First-principles data

- FeSi-type AlPt, Pd(Al), 1 in 16: DFT (r2SCAN) substitutional energy 2.38 eV
- CSi7Sn8 (Cm, #8), In(Sn) (site 2 of 8), 1 in 24: DFT (LDA) (remark: doubtful: it includes the strain energy of another functional's geometry) substitutional energy 0.44 eV
- HfPd9Zn2 (P4/mmm, #123), Cu(Pd) (site 3 of 4), 1 in 18: DFT (r2SCAN) substitutional energy -0.04 eV
- Pt3S5SnTe3 (P1, #1), P(Te) (site 3 of 3), 1 in 6: HSE06+D3(BJ) (remark: doubtful: it includes the strain energy of another functional's geometry) substitutional energy 0.76 eV
- Sc2IrCu (Fm-3m), Zr substituting for Sc, 1 in 16: hybrid DFT (HSE06) (remark: doubtful: it includes the strain energy of another functional's geometry) substitutional energy 0.24 eV
- HfNi2Si2 (I4/mmm), Ga substituting for Ni, 1 in 10: hybrid DFT (HSE06) substitutional energy 1.39 eV
- PtAg (Pmmn), Au substituting for Ag, 1 in 16: OFR2 (remark: doubtful: it includes the strain energy of another functional's geometry) substitutional energy 0.07 eV
- stannite-type CdCu2GeTe4, Hg(Cu), 1 in 8: MS-PBEl (remark: doubtful: it includes the strain energy of another functional's geometry) substitutional energy 0.29 eV
- MoNi5 (F-43m, #216), Nb(Mo), 1 in 4: hybrid DFT (HSE06) substitutional energy -1.92 eV
- NbRh5Si (P4/mmm), Fe substituting for Rh (11-fold site), 1 in 20: DFT-PBEsol substitutional energy 0.89 eV
- HfS8TaZr2 (C2/m, #12), Se(S) (site 3 of 4), 1 in 16: rVV10 substitutional energy 0.65 eV
- Sb2AsS2 (C2/m), Pt substituting for Sb (3-fold site), 1 in 12: HSE06+D3(BJ) (remark: doubtful: it includes the strain energy of another functional's geometry) substitutional energy 0.98 eV
- IrSn2Zr6 (P-62m, #189), Ga(Sn), 1 in 6: r²SCAN+SOC (remark: doubtful: it includes the strain energy of another functional's geometry) substitutional energy 0.26 eV
- Se5Ti3 (P-1, #2), P(Se) (site 3 of 5), 1 in 20: DFT (r2SCAN) substitutional energy 0.93 eV
- In3Al2AsSb4 (C2), Bi substituting for Sb (site 3 of 4), 1 in 12: hybrid DFT (HSE06) substitutional energy 0.51 eV
- AgScSrTe3 (P2_1/m, #11), Cu(Ag), 1 in 4: PET-MAD-S 1.6 (machine-learned potential) substitutional energy 0.13 eV
- CaRhGa3 (I4mm), Si substituting for Ga (8-fold site), 1 in 15: TM (remark: doubtful: it includes the strain energy of another functional's geometry) substitutional energy -0.18 eV
- MgTe (R-3m), Bi substituting for Te, 1 in 14: r²SCAN+D3(BJ) substitutional energy 2.54 eV
- Hf4SiP (P4/mcc), Zr substituting for Hf, 1 in 16: DFT-PBEsol substitutional energy -0.10 eV
- B2 CuPd (Pm-3m, #221), Bi(Pd), 1 in 16: SOGGA11 substitutional energy -0.13 eV
- Ba2O6TiZr (P4mm, #99), Bi(Zr), 1 in 4: PET-OMat-S+D3(BJ) (machine-learned potential) substitutional energy 8.07 eV
- V4InC2As (P-6m2), Cr substituting for V (site 2 of 2), 1 in 16: hybrid DFT (HSE06) substitutional energy 2.22 eV
- Si2Zr (C2/c, #15), Sn(Zr), 1 in 10: OFR2 (remark: doubtful: it includes the strain energy of another functional's geometry) substitutional energy 4.94 eV
- Ga4Ni3RhY2 (C222, #21), Hg(Ga) (site 1 of 3), 1 in 12: optPBE-vdW (remark: doubtful: it includes the strain energy of another functional's geometry) substitutional energy 1.29 eV
- K2NaFeO3 (Cmme), S substituting for O (next to 1 Fe), 1 in 12: optB88-vdW (remark: doubtful: it includes the strain energy of another functional's geometry) substitutional energy 1.44 eV
- PbSeSnTe (R-3m, #166), S(Te) (next to 6 Sn), 1 in 8: DFT-PBEsol substitutional energy -0.14 eV
- C3Nb2Ta (C2/m, #12), Si(C) (site 1 of 2), 1 in 18: DFT-PBEsol substitutional energy 3.23 eV
- Sr3MgP (Pm-3m), Se substituting for P, 1 in 8: hybrid DFT (HSE06) (remark: doubtful) substitutional energy -1.28 eV
- NbTe4Zr (P-3m1, #164), Ta(Nb), 1 in 4: BEEF-vdW (remark: doubtful: it includes the strain energy of another functional's geometry) substitutional energy 0.31 eV
- PtRhSi (F-43m, #216), Fe(Pt), 1 in 8: hybrid DFT (HSE06) substitutional energy 1.45 eV
- YTi2Co2 (I4/mmm), Ni substituting for Co, 1 in 10: DFT-PBEsol substitutional energy -0.10 eV
- CaZrTi2O7 (C2), F substituting for O (site 3 of 4), 1 in 21: DFT (r2SCAN) substitutional energy 0.58 eV